Within r2SCAN, ScAu4 (I4/m) is found to have a cell length a of 6.613 Å, a c of 4.050 Å, a mass per unit volume of 15.62 g/cm^3, a mean NN distance of 2.888 Å and a mean nearest-neighbour (NN) distance of scandium for a coordination number of 12 of 2.919 Å.